Simulation summary

Compound, Case, Method, Remark, Result
clean (100) surface of TiN, "surface Ti atom (bonded to 5 N, and to C of the adsorbate; level with the adsorbate-free surface's top heavy atom) beside the adsorbed product of the step CoCp(CO)2 → Co(C5H5)(CO)* + CO*, coverage 0.86 × 10¹⁴ cm⁻²", RPBE ΔSCF on r2SCAN+rVV10 geometries, "its lab check passed, but had no case like this; the product may have lower forms", binding energy offset of the titanium 2p3/2 photoemission peak from the substrate's own peak -0.06 eV
pristine anatase TiO2(101), "surface Ti atom (bonded to 5 O, and to Cl of the adsorbate; 0.6 Å below the adsorbate-free surface's top heavy atom) beside reacted SiCl4 (split into Cl3Si (on O and Ti) and Cl (on Ti)), coverage 0.86 × 10¹⁴ cm⁻²", HSE06 ΔSCF on r2SCAN+rVV10 geometries, "its lab check passed, but had no case like this; other products may be lower; less sure for a transition metal in a compound", binding energy offset of the titanium 2p3/2 photoemission peak from the substrate's own peak 0.14 eV
pristine C54 TiSi2(001), "surface Ti atom (bonded to 8 Si, and to Si and Br of the adsorbate; level with the adsorbate-free surface's top heavy atom; one of 2 alike) beside reacted SiBr4 (split into Br2Si (on Si and Ti) and 2 × Br (on Ti)), coverage 0.64 × 10¹⁴ cm⁻²", r2SCAN ΔSCF on r2SCAN+rVV10 geometries, "its lab check passed, but had no case like this; the thin slab distorts; the surface is metastable, as it has a lower form; other products may be lower", "binding energy offset of the titanium 2p3/2 photoemission peak from the substrate's own peak 0.42 eV; Ti 2p3/2 XPS shift due to initial-state effects, measured from the substrate's own peak 0.83 eV; Ti 2p3/2 XPS shift due to final-state effects, measured from the substrate's own peak -0.41 eV"